Calculated properties

According to r2SCAN+U with independent particles and G0W0's gap, where absorption reaches 1 per μm, inverse trirutile Cr₂MoO₆ (gap: G0W0, wavelength: 589, thickness: 500) (remark: by direct transitions alone, 0.41 eV above the indirect gap) has an optical absorption edge taken at α = 1 μm⁻¹ of 1.60 eV.